Calculations on H segregant at the Σ3 (112)[11̄0] STGB in bcc W (lowest-energy site, one solute atom per 0.74 nm²) with DFT-r2SCAN yield a nearest W neighbor distance of the H solute of 1.96 angstrom, a Bader charge on the H solute atom of -0.49 e and a Voronoi volume of the H solute of 9.1 Å3.